First-principles data

clean Mo(110), Mo atom (in C12H11Mo; bonded to H and 9 C, and to 3 Mo of the surface) of reacted Mo(C6H6)2 (split into C12H11Mo (on Mo) and H (on Mo)), adsorbate coverage of 0.89 per nm² by r2SCAN on r2SCAN+rVV10 geometries (remark: other products may be lower) -> ground-state Bader charge of Mo 0.97 e, Bader charge of Mo with the core hole (hole charge included) 0.62 e, Bader electrons gained by the adsorbate upon core-hole creation (overestimates the charge transfer) 0.99